Calculated properties

orthorhombic copper germanium selenide (010) surface, 17.8-Å-thick slab; r2SCAN meta-GGA (remark: doubtful); density of states within about 0.2 eV of the Fermi level 0.135 states/eV per atom